Calculated properties

ZrTi2Fe3 in P4/mmm, (110) surface, 4.2 Å film
functional: DFT (PBEsol)
N(E) within ~0.2 eV of E_F: 1.346 states/eV per atom
spin polarization near E_F: -42.37 %
max. atomic spin moment m_s: 1.302 μB

WMo2VS8 in P-6m2, no. 187, neutral sulfur vacancy (site 4 of 4), 36-site supercell
functional: HISS
cell spin magnetic moment: 1 μB
max. atomic spin moment m_s: 0.277 μB

Pd13In3 in Amm2, Cd substituting for In (next to 1 In and 11 Pd), 1 in 6
functional: SevenNet-0 (machine-learned potential)
energy of substitution: 0.7 eV

HgAsP in R3m, no. 160
functional: DFT (PBEsol)
remark: without LO-TO splitting
ω_max(Γ): 416 1/cm